First-principles data

crystal; space group; functional; volume [Å³/atom]
Y4InS3; I4/mmm; MS0; 23.5